Computed values

WC run on Li5AlS4 (space group P21/m), Ge substituting for Al, 1 in 4 (remark: doubtful: it includes the strain energy of another functional's geometry) finished: ΔE_sub = 3.04 eV
optB88-vdW run on TiSnPt2Se8 (space group P-1) finished: DOS within ~0.4 eV of E_F = 0.307 states/eV per atom
rMS-RPBEl run on Fe3Co2Pd (space group P4/mmm), (110) surface, 7.7 Å film finished: DOS within ~0.2 eV of E_F = 0.705 states/eV per atom, spin polarisation near the Fermi level = -53.30 %, maximum spin magnetic moment on a single atom = 3.077 μ_B
PBEsol run on Li3AlGa2O6 (space group Cm), (010) surface, 13.8 Å film finished: specific surface energy = 0.79 J/m^2
vdW-DF3-opt2 run on SrTiN2 (space group P4/nmm), (100) surface, 9.6 Å film finished: conduction band minimum below the vacuum level = 2.34 eV
MS1 run on Ag2CuAl2 (space group No. 160), Pd replacing Cu (Pd_{Cu}), 1 in 7 finished: DOS within ~0.4 eV of E_F = 0.302 states/eV per atom
LDA run on BaHfP2 (space group No. 166) finished: DOS within ~0.2 eV of E_F = 0.189 states/eV per atom, avg. Fermi velocity v_F = 5.349 10⁵ m/s
HSE06 run on BeCu2Br4 (space group No. 121), (100) slab, 8.4 Å film finished: calculated electronic band gap = 4.04 eV
r²SCAN run on LaVN2 (space group No. 152), (10-10) slab, 6.4 Å film (remark: doubtful) finished: E_vac − E_F = 3.21 eV
r2SCAN+SOC run on ScIrCoIn (space group No. 216), neutral Sc on the In site (Sc_{In}), 32-atom cell, from the pure elements finished: formation energy E_f = -1.00 eV
PBEsol run on CoNiCu (space group No. 129), (100) slab, 3.7 Å film finished: mean nearest-neighbor separation = 2.348 Å, extent of the slab's atomic coordinates along the surface normal = 2.407 Å, minimum nearest-neighbour distance = 2.243 Å
r²SCAN run on Y3Ru3Zn8 (space group No. 12), Au replacing Ru (Au_{Ru}) (8-fold site), 1 in 6 finished: DOS within ~0.4 eV of E_F = 0.608 states/eV per atom
LDA run on PbCd3S4 (space group No. 8), (010) slab, 4.2 Å film finished: calculated direct gap E_g,dir = 2.363 eV
PBEsol+D3(BJ) run on Cd3ZnS3Te (space group No. 160) finished: direction-averaged hole mass m_h (harmonic mean) = 0.261 m0
PBEsol run on CoAgCu2 (space group No. 160) finished: magnetization M = 0.41 Bohr magnetons per atom
HSE03+SOC run on Ag3SeF2 (space group Immm), (010) surface, 5.2 Å film (remark: doubtful) finished: E_vac − E_F = 5.54 eV
HSE06 run on kesterite Cu2ZnSnSe4, Zr replacing Cu (Zr_{Cu}) (site 2 of 2), 1 in 10 (remark: doubtful) finished: ΔE_sub = 0.46 eV
r²SCAN run on La2RuIrP2O2 (space group No. 115), neutral N at an interstitial site (N_{i}), 32-atom cell finished: DOS within ~0.4 eV of E_F = 0.129 states/eV per atom
r²SCAN run on ZnInAlTe4 (space group No. 82), Zr replacing In (Zr_{In}), 1 in 5 finished: a = 6.240 Å, unit-cell edge length c = 11.90 Å, average nearest-neighbor distance at the 4-coordinate dopant site = 2.815 Å, lattice volume change on a per-atom basis = 0.621 %
PBEsol run on Na5Cl4Br (space group No. 12) finished: calculated electronic band gap = 4.46 eV
HSE06 run on Sc2MnGe2 (space group P4/mbm), Mo substituting for Mn, 1 in 6 (remark: not the ground state) finished: DOS within ~0.4 eV of E_F = 0.387 states/eV per atom, spin polarisation near the Fermi level = 8.80 %, net spin magnetisation per cell = 20.91 μ_B, maximum spin magnetic moment on a single atom = 4.356 μ_B
PBEsol+DMFT run on TaV2N (space group No. 12) finished: largest local d moment surviving at long times in the paramagnet = 0.143 μ_B, maximum short-time (τ = 0) d-shell moment = 1.799 μ_B, effective mass enhancement = 1.239
r²SCAN run on Ba2SrZn, thin (110)-oriented layer, about 8 Å thick, with La for the outermost Ba finished: DOS within ~0.2 eV of E_F = 1.262 states/eV per atom
PET-OMat-S (machine-learned potential) run on PtNiAl3 (space group No. 156), Co replacing Pt (Co_{Pt}), 1 in 6 finished: ΔE_sub = 1.30 eV
PBEsol run on PtAu2Zn (space group No. 99), Al replacing Zn (Al_{Zn}), 25% Al finished: DOS within ~0.4 eV of E_F = 0.296 states/eV per atom
r²SCAN run on NbWMo3 (space group I4mm), (100) surface, 7.9 Å film finished: calculated electronic band gap = 0.00 eV
r2SCAN+rVV10 run on NiCu2Sn4 (space group No. 12), (001) slab, 15.4 Å film finished: DOS within ~0.2 eV of E_F = 0.373 states/eV per atom
rVV10 run on USb2O6 (space group No. 12), 2D sheet, 1 layer finished: conduction band minimum below the vacuum level = 4.33 eV
r²SCAN run on La3Pd5Si (space group No. 12), Co replacing Pd (Co_{Pd}) (12-fold site), 1 in 20 finished: ΔE_sub = 1.51 eV
MACE-MPA-0 (machine-learned potential) run on Si27PC4 (space group No. 1), far pair (remark: doubtful: the cells may differ in a second way, such as a distortion that only some of them made, so their differences needn't come from the stated change) finished: pair binding energy (negative = bound) = 1.338 eV
r²SCAN run on PdAuCuSn4 (space group No. 10) finished: formation enthalpy = -0.16 eV atom⁻¹
r²SCAN run on In2TeSe (space group No. 166), P replacing Se (P_{Se}), 25% P finished: a = 4.236 Å, unit-cell edge length c = 20.80 Å, average nearest-neighbor distance at the 6-coordinate dopant site = 2.834 Å, lattice volume change on a per-atom basis = -2.774 %